Q: What does DFT-HSE06 give for N_O near the a-HfO2/a-InGaZn4O7 interface (0.8 Å into the amorphous InGaZn4O7 from interface 2, at a site bonded to 1 Hf + 1 In + 2 Zn) (remark: one site in one model; one charge is only metastable; the glass itself may hold the carrier; includes a wider rearrangement of the stack; not converged with the cell's size; this method missed its lab check; includes rebonding)?
A: The vertical transition level relative to the a-InGaZn4O7 valence band maximum, q = +3 → +4 is 0.37 eV, the E(q = +4, geometry of q = +3) − E(q = +4, relaxed geometry) is 2.10 eV and the offset ΔQ of the potential energy minima in the configuration coordinate diagram, +4/+3 is 17.2 amu^½ Å.